formula	case	functional	remark	result
Cl occupying the oxygen site in a-InGaZnO$_{4}$ cooled from the melt at 3 K/ps	mean value over the sites	HSE06 (relaxed in HSE06)	a learned potential made the glass; not checked against measurements; a lower hop is often missed; one hop doesn't show how mobile it is; the sites that gave a value needn't be typical	smallest single-hop migration energy barrier for Cl at charge +1 2.18 eV
substitutional F on the O site in amorphous In-Ga-O (In:Ga = 1:1)	mean value over the sites	HISS	a learned potential made the glass; not checked against measurements; a lower hop is often missed; one hop doesn't show how mobile it is	smallest single-hop migration energy barrier for F at charge +1 1.34 eV
O vacancy with one H inside, in amorphous InMgO (cation ratio In:Mg = 5:1)	mean value over the sites	DD-PBE0	a learned potential made the glass; not checked against measurements; in r2SCAN it would probably ionise first at some sites	lowest E$_{m}$ for one H jump from metal to metal, charge +1 1.22 eV
Cl interstitial in an amorphous In-Ga mixed oxide (In:Ga = 2:1 by moles of metal)	mean value over the sites	HISS	a learned potential made the glass; not checked against measurements; a lower hop is often missed; one hop doesn't show how mobile it is; the sites that gave a value needn't be typical	smallest single-hop migration energy barrier for Cl at charge -1 1.27 eV
an O vacancy in amorphous In-W-Zn oxide (In:W:Zn = 3:1:2)	mean over sites	DD-PBE0	a learned potential made the glass; not checked against measurements	lowest single-step vacancy migration energy, charge state +2 0.66 eV